First-principles data

Formula, Symmetry, Theory, Vibrational free energy (50 K) [meV/atom], Vibrational free energy (100 K) [meV/atom], Vibrational free energy (200 K) [meV/atom], Vibrational free energy (298 K) [meV/atom], Vibrational free energy (600 K) [meV/atom], Vibrational free energy (1000 K) [meV/atom]
Rb6O2Se, "P31m, #157", r²SCAN+rVV10, 20, 12, -18, -60, -231, -517
V2ZnBaO7, "P2_1/c, #14", r2SCAN meta-GGA, 68, 66, 53, 34, -63, -245
AlCoMnTa, "F-43m, #216", r2SCAN meta-GGA, 46, 44, 34, 13, -89, -283
SnCr2SrO6, "R3, #146", r²SCAN+U, 68, 67, 60, 45, -35, -197
CaAl2S4, Cccm, r2SCAN meta-GGA, 48, 45, 32, 10, -98, -298
RbC2O2, "C2/m, #12", r2SCAN meta-GGA, 102, 99, 84, 64, -31, -204
GaZr3O, "Cmcm, #63", r2SCAN meta-GGA, 39, 37, 23, -2, -118, -331
ZrY2O5, "Pnma, #62", r2SCAN meta-GGA, 64, 62, 55, 39, -45, -212
La3AlVS7, P63, r2SCAN meta-GGA, 38, 35, 19, -7, -129, -349
ScCr2VO6, R3, r²SCAN+U, 74, 73, 68, 56, -15, -165
Hg2SnSiP4, I-4, r2SCAN meta-GGA, 40, 35, 15, -14, -144, -375
Ca3NF3, "Pm-3m, #221", r2SCAN meta-GGA, 47, 45, 34, 14, -89, -283